Simulation summary

We ran r²SCAN on an O atom (bonded to 3 In and 1 Ga; to 2 In and 1 Ga without the defect; 3.36 Å from the defect) at an O vacancy (charge +2; the missing O was bonded to 4 In; nearest metals In at 2.3 Å, In at 2.3 Å, In at 2.5 Å, In at 2.7 Å and Ga at 3.8 Å) in amorphous indium gallium oxide with an atomic In:Ga ratio of 2:1 (remark: not checked against measurements; a learned potential made the glass; without the cell's charged background, about 0.2 eV higher per unit of positive charge; with the core hole its sign may differ) and found that its initial-state chemical shift of the O 1s binding energy from its mean in the defect-free film is 0.84 eV and its ΔEB(O 1s, initial state) with respect to the same site in the defect-free cell is 0.76 eV.
When an O atom (bonded to 3 In; 3.34 Å from the defect) at interstitial H (charge -1; as a hydroxyl; nearest metals In at 2.4 Å, In at 2.6 Å, In at 2.8 Å, In at 2.8 Å and In at 3.5 Å) in amorphous indium gallium oxide with an atomic In:Ga ratio of 3:1 is calculated with r²SCAN (remark: not checked against measurements; a learned potential made the glass; it may ionize in a larger cell; metals trap two of the electrons, and in HSE06 such forms are almost never as stable as charge +1; includes a lasting rearrangement of the glass; without the cell's charged background, about 0.2 eV higher per unit of positive charge; with the core hole its sign may differ), the initial-state chemical shift of the O 1s binding energy from its mean in the defect-free film is -0.13 eV and the ΔEB(O 1s, initial state) with respect to the same site in the defect-free cell is 0.20 eV.
We ran r²SCAN on an O atom (bonded to 1 In and 2 Ga; 3.42 Å from the defect) at interstitial H (charge -1; as H on metal; nearest metals In at 1.8 Å, Ga at 2.3 Å, Ga at 2.5 Å, In at 3.0 Å and In at 3.1 Å) in amorphous In-Ga oxide (In:Ga = 1:2) (remark: not checked against measurements; a learned potential made the glass; usually not the lowest form at this charge; without the cell's charged background, about 0.2 eV higher per unit of positive charge; with the core hole its sign may differ) and found that its initial-state chemical shift of the O 1s binding energy from its mean in the defect-free film is 0.42 eV and its ΔEB(O 1s, initial state) with respect to the same site in the defect-free cell is -0.22 eV.
When an O atom (bonded to 3 Ga; 2.52 Å from the defect) at an O vacancy holding one H (charge -1; as H on metal; the missing O was bonded to 3 Ga; nearest metals Ga at 1.9 Å, Ga at 2.0 Å, Ga at 2.5 Å, Ga at 2.9 Å and Zn at 3.0 Å) in amorphous gallium zinc oxide with an atomic Ga:Zn ratio of 5:1 is calculated with r²SCAN (remark: not checked against measurements; a learned potential made the glass; metals trap two of the electrons; includes a lasting rearrangement of the glass; without the cell's charged background, about 0.2 eV higher per unit of positive charge; with the core hole its sign may differ), the initial-state chemical shift of the O 1s binding energy from its mean in the defect-free film is -0.04 eV and the ΔEB(O 1s, initial state) with respect to the same site in the defect-free cell is -0.25 eV.
When an O atom (bonded to 3 In; 3.43 Å from the defect) at an O vacancy holding one H (charge -1; as H on metal; the missing O was bonded to 2 In and 2 Zn; nearest metals Zn at 1.8 Å, In at 1.8 Å, Zn at 2.3 Å, In at 2.3 Å and Zn at 3.3 Å) in amorphous indium zinc oxide with an atomic In:Zn ratio of 2:1 is calculated with r²SCAN (remark: not checked against measurements; a learned potential made the glass; the structure isn't a minimum in HSE06; it may ionize in a larger cell; metals trap two of the electrons, and in HSE06 such forms are almost never as stable as charge +1; without the cell's charged background, about 0.2 eV higher per unit of positive charge; with the core hole its sign may differ), the initial-state chemical shift of the O 1s binding energy from its mean in the defect-free film is -0.16 eV and the ΔEB(O 1s, initial state) with respect to the same site in the defect-free cell is 0.05 eV.
We ran r²SCAN on an O atom (bonded to 2 In and 1 Ga; 2.74 Å from the defect) at interstitial H (charge +1; as a hydroxyl; nearest metals Ga at 2.5 Å, In at 2.7 Å, In at 2.9 Å, Zn at 3.1 Å and Ga at 3.1 Å) in amorphous In-Ga-Zn-O (In:Ga:Zn = 2:3:1) (remark: not checked against measurements; a learned potential made the glass; without the cell's charged background, about 0.2 eV higher per unit of positive charge; with the core hole its sign may differ) and found that its initial-state chemical shift of the O 1s binding energy from its mean in the defect-free film is 0.09 eV and its ΔEB(O 1s, initial state) with respect to the same site in the defect-free cell is 0.20 eV.
When an O atom (bonded to 2 Ga and 1 Zn; 3.90 Å from the defect) at an O vacancy (charge 0; the missing O was bonded to 2 Ga and 1 Zn; nearest metals Ga at 1.5 Å, Ga at 1.6 Å, Zn at 2.4 Å, Zn at 3.1 Å and Ga at 3.2 Å) in amorphous Ga-Zn oxide (Ga:Zn = 2:1) is calculated with r²SCAN (remark: not checked against measurements; a learned potential made the glass; with the core hole its sign may differ), the initial-state chemical shift of the O 1s binding energy from its mean in the defect-free film is -0.53 eV and the ΔEB(O 1s, initial state) with respect to the same site in the defect-free cell is -0.01 eV.